Simulation summary

(010)-oriented NiSi (Pnma axes, b shortest) with 3.5 oxygen atoms per square nanometer adsorbed on its previously bare surface, 1.13 nm² surface cell by r²SCAN+rVV10 (remark: a rebuilt layer, which a real surface needn't reach; from a provisional projection; the starting surface has a lower form) -> average ICOHP per intact back bond to Ni or Si prior to modification, for surface Si subsequently coordinated by 1 added O -2.22 eV, average ICOHP of intact back bonds to Ni and Si after modification, for surface Si bonded to 1 added O -2.20 eV